* InGaZnO4 (amorphous), Ga atom (bonded to 5 O; 3.43 Å from the defect) at an O vacancy holding two H (charge 0; as two H on metals; the missing O was bonded to 2 In, 1 Ga and 1 Zn; nearest metals Ga at 2.1 Å, In at 2.2 Å, Zn at 2.3 Å, In at 2.5 Å and Zn at 3.2 Å): r2SCAN meta-GGA (remark: such values missed their lab check; a learned potential made the glass; the sign means little, as η is near 1) quadrupole coupling C_Q of ⁷¹Ga 13.6 MHz, field-gradient asymmetry η 0.91